Compound, Space group, Case, Theory, Result
GaV2C, P6_3/mmc, uniaxially strained by +1% along [1-100], MS-B86bl, average DOS within approximately ±0.2 eV of the Fermi level 0.571 states/eV per atom
AlTa5, Cmmm, uniaxially strained by +2.25% along [010], r²SCAN, lattice parameter along the a axis 4.492 Å; unit-cell parameter b 13.93 Å; c 3.415 Å; volumetric mass density 14.48 g/cm³; avg. NN distance rNN 2.819 Å; distance from tantalum to the closest atom in its first coordination shell 2.815 Å